formula & symmetry & system & functional & remark & result \\
\hline
Mg1 O1 & - & Mg-site B, uncharged, unpaired electrons: 1, B shifted off its ideal site & HSE06 (partly with r2SCAN force constants) + T-matrix & not checked against measurements; leaves out scattering by the defect's spin or reorientation & frequency of the lowest phonon-scattering resonance, sharp or broad, determined from scattering phase shifts 6.6 THz \\
Al1 N1 & - & pair made of Al-site Ti and Al-site Y, charge -1, spin 1, about Cs symmetry, nucleus: Al with 4 N at 1.83 to 1.91 Å, 3.17 Å from the atom with the most spin, mean of 2 alike & PBEsol on HSE06 geometries & the isotropic part lacks core polarization & isotropic ²⁷Al HFCC 5.74 MHz; ²⁷Al anisotropic hyperfine constant b (A∥ = a + 2b) 0.53 MHz \\
excess argon atom in a-Ta4N5 & - & mean over cells, most stable site half filled in equilibrium with ideal Ar gas & r2SCAN & not checked against measurements; a most stable site has a host atom moved to another place, and a lower one may have been missed; a cell of the glass isn't fully settled; a learned potential made the glass & base-10 logarithm of the gas pressure in bar at 25 °C 53.5; base-10 logarithm of the gas pressure in bar at 100 °C 44.1; base-10 logarithm of the gas pressure in bar at 400 °C 27.4 \\
C1 Nb1 & Fm-3m & Zr diffusion by exchange with a vacancy, substituting for Nb, as a complex with a vacant Nb site & RPBE on r2SCAN geometries & not checked against measurements; the ideal crystal is unstable in this method; activation energies built on it missed their lab check & barrier to long-range 3D migration 4.82 eV; peak energy of the highest impurity–vacancy exchange step, measured from the most strongly bound impurity–vacancy pair 4.81 eV \\
homogeneous gas reaction in which Pt(CH3)2(CO)2 oxidatively adds Si2H6 to afford Pt(SiH3)2(CH3)2(CO)2 & - & - & ωB97M-V//ωB97X-D3(BJ) & - & Eckart tunneling correction factor for the highest transition state at 100 °C 1; Eckart tunneling correction factor for the highest transition state at 200 °C 1; Eckart tunneling correction factor for the highest transition state at 300 °C 1; Eckart tunneling correction factor for the highest transition state at 400 °C 1 \\
reaction Ni(Me-amd)2(g) + 2/5 (CH3)3CNH2(g) → Ni(s) + 16/5 CH3NHCHCH2(g) + 3/5 N2(g) & - & Me-amd: N,N'-dimethylacetamidinate & RPBE//rev-vdW-DF2 & this method missed its lab check, putting depositions too far uphill & reaction energy (electronic) 0.44 eV; Gibbs free energy of reaction at 200 °C and 1 bar partial pressure of each gas -1.44 eV; Gibbs free energy of reaction at 300 °C and 1 bar partial pressure of each gas -1.81 eV; Gibbs free energy of reaction at 400 °C and 1 bar partial pressure of each gas -2.18 eV \\
amorphous phase of In-Ga-Zn-O with 4:1:1 cation stoichiometry & - & O atom (bonded to 2 In, 1 Ga and 1 Zn at 1.94 to 2.43 Å), pristine, quenched model 5 & r2SCAN with semicore states & such values missed their lab check; a learned potential made the glass & nuclear quadrupole coupling constant C_Q of ¹⁷O -2.35 MHz \\
bare rutile TiO2(110) & - & ordered monolayer of the carboxylic acid C3H6O2 (R-COOH → RCOO* + H*, R = ethyl, H* on a surface anion) & rev-vdW-DF2 & this kind of calculation missed its lab check; sensitive to the slab's thickness; at one density or more, not every molecule is bonded to the surface; at one density or more, protons moved, so the layer isn't quite the equation's product & surface coverage that minimizes the energy per molecule (out of 2.61, 3.49 and 5.23) 2.61 molecules/nm² \\
amorphous Ga-Zn-O with Ga:Zn = 1:2 & - & O atom (bonded to 1 Ga and 2 Zn; 2.01 Å from the defect) at interstitial H (charge +1; as a hydroxyl; nearest metals Ga at 2.4 Å, Zn at 2.5 Å, Zn at 2.6 Å, Zn at 2.8 Å and Ga at 2.9 Å) & r2SCAN & not checked against measurements; a learned potential made the glass; includes a lasting rearrangement of the glass; without the cell's charged background, about 0.2 eV higher per unit of positive charge; with the core hole its sign may differ & initial-state O 1s core-level binding energy shift relative to the O average in the defect-free film 0.10 eV; initial-state O 1s core-level binding energy shift relative to the same atom in the defect-free structure 0.25 eV \\
amorphous phase of In-Ga-Zn-O with 3:2:1 cation stoichiometry & - & In atom (bonded to 5 O; 3.95 Å from the defect) at an O vacancy holding one H (charge +1; as H on metal; the missing O was bonded to 3 In and 1 Ga; nearest metals In at 2.1 Å, In at 2.3 Å, In at 2.3 Å, Ga at 2.4 Å and Ga at 3.7 Å) & HSE06 on r2SCAN geometries & such values missed their lab check, which had only other elements; a learned potential made the glass & C_Q (e²qQ/h) of ¹¹⁵In 95 MHz \\
single Na adatom on uncoated RuAl(110) & - & - & transition-state theory on rev-vdW-DF2 & the same calculation in r2SCAN+rVV10 missed its lab check on barriers; only a scale, as the barrier is under 3 kT & jump rate per path in the next-easiest direction after the easiest at 400 °C 1.1e+11 s⁻¹ \\
SiH2(NEt2)2 adsorbed on fluorinated β-Ga2O3(010), with 2.9 terminal F and 8.7 bridging F per nm² & - & molecularly adsorbed at 0.49 per nm² & rev-vdW-DF2//r2SCAN+rVV10 & not checked against measurements; the surface is metastable, as it has a lower form & adsorbate binding energy E_b (more negative = stronger binding) -1.89 eV \\
OH⁻-induced Ge-H bond rupture in the GeH2(GeH3)-H germanium cluster, with N(CH3)4⁺, in water & - & alternative to the most favorable pathway found, direct with no intermediate adduct, 3 additional explicit H₂O, 1 M preformed etchant complex & ωB97M-V/C-PCM//B3LYP-D4 & this method missed its lab check; ωB97M-V's barriers for Ge and SiGe are far above those from measured etch rates & ΔG‡(25 °C, largest rise from reactants or any earlier minimum) 131.1 kJ/mol \\
Al1 Ni3 & Pm-3m & N_i diffusion, p(N2) = 1 bar, dilute-solution approximation, compound formation neglected & r2SCAN+rVV10 + harmonic transition-state theory on rescaled r2SCAN geometries and vibrations & not checked against measurements; run without spin, though r2SCAN would give the crystal moments; beyond the dilute limit, so only a formal value & log10 permeability in atoms/(m·s) at 100 °C -8.2 \\
Pca2₁ Hf0.5Zr0.5O2 with 6.25% Sn on the cation sites & - & film constrained in plane to the (001) net of the polar phase, biaxially strained by 0%, own lowest-energy orientation, alloy modeled by one Hf15Zr15Sn2O64 SQS & PBEsol & not checked against measurements & energy referenced to the polar Pca21 film 0.0 meV per formula unit \\
reaction Cu(acac)2(g) + CH3CH2OH(g) → Cu(s) + 2 Hacac(g) + CH3CHO(g) & - & Hacac: acetylacetone (enol), acac: acetylacetonate & r2SCAN+rVV10//rev-vdW-DF2 & this method missed its lab check, putting depositions too far uphill & reaction energy (electronic) 0.00 eV; Gibbs free energy of reaction at 200 °C and 1 bar partial pressure of each gas -0.96 eV; Gibbs free energy of reaction at 300 °C and 1 bar partial pressure of each gas -1.12 eV; Gibbs free energy of reaction at 400 °C and 1 bar partial pressure of each gas -1.28 eV \\
oxidation of the Si-Si bond in the silicon cluster model SiH2(SiH3)-SiH3 by H2O2 in aqueous solution & - & 1 further explicit water, etchant at 1 mol/L, an alternative to the lowest path found, one-step oxidation & ωB97M-V/SMD//B3LYP-D4 & this method missed its lab check & ΔG‡(25 °C, largest rise from reactants or any earlier minimum) 142.4 kJ/mol \\
zinc-blende GaAs & F-43m & Ga on As's site next to interstitial H, charge 0, spin 1/2, about Cs symmetry, nucleus: Ga with 4 As at 2.45 to 2.47 Å, 6.22 Å from the atom with the most spin, mean of 2 alike & DD-PBE0 on HSE06 geometries & - & N↑ − N↓ in the atom's Voronoi cell 0.017 electrons \\
layered hexagonal AlN co-doped with 12.5 cat% Li and 25 cat% Si, held flat & - & stress-free, Al30Si12Li6N48 SQS supercell, one configuration & r2SCAN+rVV10 & - & effective coordination number of nitrogen 4.3; average length of bonds to N 1.901 angstrom \\
hydroxylated m-HfO2(001) (7.6 μ-OH per nm²) & - & band of the bend of OH bonded to two Hf (the 2nd highest in wavenumber of 3 such; 4 modes per cell), supercell cross-section 1.1 nm² & r2SCAN+rVV10 & such values missed their lab check in r2SCAN+rVV10 & harmonic frequency ω of the band's lowest-frequency mode 709 cm-1; maximum harmonic wavenumber among the band's modes 718 cm-1 \\
initially bare Si-Co-Si-trilayer-terminated CoSi2(111) after adsorption of 16.4 N per nm² & - & reaction 1/2 N2(g) → N(surface), 1.10 nm^2 surface supercell & rev-vdW-DF2//r2SCAN+rVV10 & not checked against measurements; a rebuilt layer, which a real surface needn't reach; r2SCAN+rVV10's magnetism here may be an artefact & mean differential reaction energy over the range from zero to this coverage -1.24 eV; incremental reaction energy, averaged from 12.8 per nm² up to this coverage -1.18 eV \\
thermal ALD of TiSi2 on Si-terminated C54-TiSi2(111) from Ti(N(CH3)2)2Cl2, then SiH2I2 & - & doses: 10 Pa for 2 s then 100 Pa for 10 s, with 5 s purges & a mean-field microkinetic model on rev-vdW-DF2 (worse than guessing on published processes) & this model missed its lab check; growth from the precursor alone may be false; the model has no sink for the precursor's carbon, so any that stays limits growth; some by-products' volatility is assumed; saturation is unsure, as dense layers rebuild the surface; no growth of TiSi2, with solid C favoured; that may be false, as this functional puts deposition too far uphill; the precursor alone deposits more if its residues can form a compound & net Si deposition per ALD cycle at 300 °C 0.00 atoms/nm²; net Ti deposition per ALD cycle at 300 °C 0.00 atoms/nm²; net Si deposition per ALD cycle at 400 °C 0.023 atoms/nm²; net Ti deposition per ALD cycle at 400 °C 0.012 atoms/nm² \\
F⁻ attack on BF2–OSi(OH)3 with B–O bond rupture in water (molecular model of borosilicate glass) & - & 3 additional explicit water molecules, 1 M etchant, associative mechanism & r2SCAN-D4/SMD//B3LYP-D4 & this method missed its lab check; the vibrations don't confirm a saddle & Gibbs energy of the second transition state relative to the separated reactants (B-F forms, B-O breaks and H transfer, 25 °C) 11.7 kJ/mol \\
clean platinum (111) surface & - & ordered monolayer of the phosphonic acid C6H7O3P (R-PO(OH)2 → RPO3H* + ½ H2, R = phenyl), packing density 4.28 molecules/nm², 2 per supercell & rev-vdW-DF2 & not checked against measurements & monolayer formation energy per molecule from the uncoated substrate and the vapor (negative values favorable) -1.13 eV; area-normalized reaction energy with respect to the uncoated substrate and the vapor (negative values favorable) -4.8 eV/nm²; work function Φ of the uncoated substrate 5.99 eV \\
gaseous AlCl2(hmds) & - & name: (bis(trimethylsilyl)amido)dichloroaluminium & r2SCAN-D4//ωB97X-D3(BJ) & not checked against measurements & ionization energy (adiabatic) 8.18 eV; AEA 0.96 eV; anion VDE 2.38 eV \\
zinc-blende SiGe & F-43m & Ta on Si's site, an ordered alloy, charge -1, spin 1, about Td symmetry, nucleus: Ge with 3 Si at 2.39 Å and 1 Ta at 2.52 Å, 2.52 Å from the atom with the most spin, mean of 4 alike & r2SCAN on HSE06 geometries & - & N↑ − N↓ in the atom's Voronoi cell 0.041 electrons \\
amorphous In-Ga oxide (In:Ga = 1:2) & - & Ga atom (bonded to 5 O; 2.54 Å from the defect) at an O vacancy (charge +2; the missing O was bonded to 2 In and 1 Ga; nearest metals Ga at 2.2 Å, In at 2.5 Å, Ga at 2.5 Å, In at 2.9 Å and In at 3.5 Å) & r2SCAN & such values missed their lab check; a learned potential made the glass & ⁷¹Ga quadrupole coupling constant (C_Q) -20.8 MHz; asymmetry parameter of the nuclear quadrupole interaction 0.81 \\
NiSi & Pnma & randomly placed V atoms on Ni sites, 3.1 per 100 lattice sites, or 6% of the Ni sites, begun with parallel moments & PBEsol & - & rms displacement u_rms of atoms from their lattice sites 0.08 angstrom; largest principal strain against the perfect crystal at equal volume, in any cell, uncertain by up to 2 points 2.2 % \\
interstitial H near the Si(111)/SiO2 interface & - & 5.2 Å from interface 1 in a-SiO2, bonded to 1 H for q = +1 and to 1 H for q = -1 & HSE06 & one site in one model; its rebonding leaves an atom further out short of a bond; the defect moves or rebonds away from this site; this method missed its lab check & configuration-coordinate difference ΔQ between the 0 and -1 charge states 2.8 amu^½ Å \\
Si & - & pair made of a substitutional Ge atom and a substitutional Pt atom, spin state with total moment 0 μB for defect charge 0 and 1 μB for defect charge -1 & HISS & the spin is unsure; the pair isn't bound at some charges; such values missed their lab check & Franck–Condon relaxation energy in charge state 0 after a vertical transition from charge state -1 0.15 eV; mean number of phonons emitted (Huang–Rhys factor) on relaxing in charge state 0 from the charge -1 geometry 10; 1D effective phonon energy ħΩ, charge 0, 0/-1 CCD 15 meV; Franck–Condon relaxation energy in charge state -1 after a vertical transition from charge state 0 0.15 eV; mean number of phonons emitted (Huang–Rhys factor) on relaxing in charge state -1 from the charge 0 geometry 13; 1D effective phonon energy ħΩ, charge -1, 0/-1 CCD 12 meV \\
amorphous In-Zn-O with In:Zn = 2:1 & - & O atom (bonded to 1 In and 3 Zn; 2.60 Å from the defect) at interstitial H (charge -1; as H on metal; nearest metals Zn at 2.0 Å, In at 2.0 Å, Zn at 2.0 Å, Zn at 2.3 Å and Zn at 3.1 Å) & r2SCAN & such values missed their lab check; a learned potential made the glass; it may ionize in a larger cell; usually not the lowest form at this charge & nuclear quadrupole coupling constant C_Q of ¹⁷O 2.70 MHz; asymmetry parameter of the nuclear quadrupole interaction 0.28 \\
gas-phase ion-pair formation e⁻ + AlCl2(hmds) → AlCl2⁻ + hmds⁺ (rearranged) + e⁻ & - & hmds: bis(trimethylsilyl)amido & B2GP-PLYP-D3(BJ)//ωB97X-D3(BJ) & not checked against measurements & reaction threshold energy from thermochemistry at 0 K 8.22 eV \\